{"formula": "the reaction HCO* → CH* + O* on W(110)", "xc": "harmonic transition-state theory on RPBE//rev-vdW-DF2", "log10 of the forward rate constant in s⁻¹ (200 °C)": 11.5, "log10 of the forward rate constant in s⁻¹ (300 °C)": 11.8, "log10 of the forward rate constant in s⁻¹ (400 °C)": 12.1, "log10 of the backward rate constant in s⁻¹ (300 °C, per site at unit coverages)": -5.9}
{"formula": "the reaction chd* → cyclo[CH2CHCHCHCHCH]* + H* on Mo(110)", "case": "chd: 1,3-cyclohexadiene", "xc": "harmonic transition-state theory on optB88-vdW//rev-vdW-DF2", "remark": "the same calculation in rev-vdW-DF2 missed its lab check on barriers", "log10 of the forward rate constant in s⁻¹ (200 °C)": 11.3, "log10 of the forward rate constant in s⁻¹ (300 °C)": 11.7, "log10 of the forward rate constant in s⁻¹ (400 °C)": 11.9, "log10 of the backward rate constant in s⁻¹ (300 °C, per site at unit coverages)": 5.5, "log10 of the reaction probability per collision from the gas (300 °C)": 0.0}
{"formula": "the reaction ZrCp2* + H* → Zr(Cp)* + CpH* on Si-terminated ZrSi2(021) (axes c < a < b)", "xc": "harmonic transition-state theory on rev-vdW-DF2", "remark": "this method missed its lab check on barriers; the path may rise further; only an estimate, as no saddle converged", "log10 of the forward rate constant in s⁻¹ (200 °C, per site at unit coverages)": -5.3, "log10 of the forward rate constant in s⁻¹ (300 °C, per site at unit coverages)": -1.9, "log10 of the forward rate constant in s⁻¹ (400 °C, per site at unit coverages)": 0.5, "log10 of the backward rate constant in s⁻¹ (300 °C, per site at unit coverages)": -2.6}
{"formula": "decomposition step of surface-bound cyclic CH2CH2CH2CH2CH2CH to cyclic CH2CH2CH2CH2CHCH plus adsorbed H on Ru(0001)", "xc": "harmonic transition-state theory on r2SCAN+rVV10//rev-vdW-DF2", "remark": "the same calculation in rev-vdW-DF2 missed its lab check on barriers", "log10 of the forward rate constant in s⁻¹ (200 °C)": 11.1, "log10 of the forward rate constant in s⁻¹ (300 °C)": 11.5, "log10 of the forward rate constant in s⁻¹ (400 °C)": 11.7, "log10 of the backward rate constant in s⁻¹ (300 °C, per site at unit coverages)": 5.5}
{"formula": "decomposition of surface-bound BCl2 to surface-bound BCl and chlorine adatom on Rh(111)", "xc": "harmonic transition-state theory on RPBE//rev-vdW-DF2", "log10 of the forward rate constant in s⁻¹ (200 °C)": 11.8, "log10 of the forward rate constant in s⁻¹ (300 °C)": 12.0, "log10 of the forward rate constant in s⁻¹ (400 °C)": 12.2, "log10 of the backward rate constant in s⁻¹ (300 °C, per site at unit coverages)": 4.2}
{"formula": "elementary step CO2* + * → CO* + O* on tetragonal MoSi2(112) with Si termination", "xc": "harmonic transition-state theory on RPBE//rev-vdW-DF2", "log10 of the forward rate constant in s⁻¹ (200 °C)": 7.6, "log10 of the forward rate constant in s⁻¹ (300 °C)": 8.8, "log10 of the forward rate constant in s⁻¹ (400 °C)": 9.6, "log10 of the backward rate constant in s⁻¹ (300 °C, per site at unit coverages)": 8.1, "log10 of the reaction probability per collision from the gas (300 °C)": -7.1}
{"formula": "the reaction Al(CH3CH(CH2)CH3)(acac)* → Al(acac)* + CH3CH(CH2)CH3* on Al/Co-terminated CoAl(110)", "case": "acac: acetylacetonate", "xc": "harmonic transition-state theory on RPBE//rev-vdW-DF2", "remark": "the program warned about an electronic state; an earlier saddle may be higher", "log10 of the forward rate constant in s⁻¹ (200 °C)": 13.0, "log10 of the forward rate constant in s⁻¹ (300 °C)": 13.1, "log10 of the forward rate constant in s⁻¹ (400 °C)": 13.1}
{"formula": "the reaction IrCl(CO)3* + AlH2* → Ir(CO)3* + AlH2Cl* on Ir(111)", "xc": "harmonic transition-state theory on r2SCAN+rVV10//rev-vdW-DF2", "remark": "the same calculation in rev-vdW-DF2 missed its lab check on barriers; a bond is so stretched that an adsorbate may be little more than its pieces", "log10 of the forward rate constant in s⁻¹ (200 °C, per site at unit coverages)": 8.4, "log10 of the forward rate constant in s⁻¹ (300 °C, per site at unit coverages)": 9.1, "log10 of the forward rate constant in s⁻¹ (400 °C, per site at unit coverages)": 9.6, "log10 of the backward rate constant in s⁻¹ (300 °C, per site at unit coverages)": -2.7}
{"formula": "reaction TiCl* + H* → Ti* + HCl* on Si-terminated C49-TiSi2(021) (axes a < c < b)", "xc": "harmonic transition-state theory on r2SCAN+rVV10//rev-vdW-DF2", "remark": "the same calculation in rev-vdW-DF2 missed its lab check on barriers", "log10 of the forward rate constant in s⁻¹ (200 °C, per site at unit coverages)": -15.0, "log10 of the forward rate constant in s⁻¹ (300 °C, per site at unit coverages)": -10.1, "log10 of the forward rate constant in s⁻¹ (400 °C, per site at unit coverages)": -6.6, "log10 of the backward rate constant in s⁻¹ (300 °C, per site at unit coverages)": 11.4}
{"formula": "the reaction SiH3N(CH3)2* → N(CH3)2* + SiH3* on Ni/Si-terminated NiSi(111) precovered with 2.6 Si per nm²", "case": "1.16 nm² cell", "xc": "harmonic transition-state theory on r2SCAN+rVV10//rev-vdW-DF2", "remark": "the same calculation in rev-vdW-DF2 missed its lab check on clean surfaces' barriers; may be too fast, as any rise to the separated fragments isn't counted", "log10 of the forward rate constant in s⁻¹ (200 °C)": 9.1, "log10 of the forward rate constant in s⁻¹ (300 °C)": 9.7, "log10 of the forward rate constant in s⁻¹ (400 °C)": 10.1, "log10 of the reaction probability per collision from the gas (300 °C)": -0.3}
{"formula": "the reaction SiICH2CHCH2* → CH2CHCH2* + SiI* on Si-terminated MnP-type RhSi(011) (axes b < a < c)", "xc": "harmonic transition-state theory on optB88-vdW//rev-vdW-DF2", "remark": "the same calculation in rev-vdW-DF2 missed its lab check on barriers", "log10 of the forward rate constant in s⁻¹ (200 °C)": 5.0, "log10 of the forward rate constant in s⁻¹ (300 °C)": 6.7, "log10 of the forward rate constant in s⁻¹ (400 °C)": 7.8, "log10 of the backward rate constant in s⁻¹ (300 °C, per site at unit coverages)": 7.8}